Calculated properties

HISS predicts that a neutral Si vacancy (site 4 of 6) in NbSi3C4 in Pm (32-atom cell) (remark: doubtful: the average over energy may be far from the value at the Fermi level itself, and can even change the other way) has a DOS near EF (about ±0.4 eV) of 0.078 states/eV per atom. HISS gives P on the S site (site 1 of 2) in Pt2SSe2Te in Cm, #8 (1-in-6 replacement) a DOS near EF (about ±0.4 eV) of 0.089 states/eV per atom. HISS gives Si substituting for Ge in ZrRh3Ge2 in P63/mmc (1 in 12) a DOS near EF (about ±0.4 eV) of 0.214 states/eV per atom. r2SCAN+SOC gives a neutral missing In atom (next to 12 Cu, 3 Hf and 1 In) in HfCu8In3 in P1, #1 (supercell of 36 atoms) a DOS near EF (about ±0.4 eV) of 0.274 states/eV per atom.